{"formula": "Hf2VPt", "sg": "P4/mmm", "case": "(110) surface plane, film thickness 9.2 Å", "xc": "optB86b-vdW", "remark": "doubtful", "vacuum work function [eV]": 4.26}
{"formula": "Hf8Au2SiGeC4", "sg": "Imm2", "xc": "r2SCAN+D3(BJ)-ATM", "enthalpy of formation [eV per atom]": -0.87}
{"formula": "NbOBr2", "case": "Sb-for-Nb substitution (Sb_Nb) in a sheet, 1 out of 8", "xc": "HSE06", "cell length a [angstrom]": 3.937, "cell length b [angstrom]": 7.260, "vertical distance between the top and bottom atoms [angstrom]": 4.195, "mean dopant–neighbour distance over the 2 closest atoms [angstrom]": 2.213, "relative variation of the area per atom [%]": 4.585}
{"formula": "Na4OI2", "sg": "I4/mmm", "xc": "HSE06", "enthalpy of formation [eV per atom]": -1.38}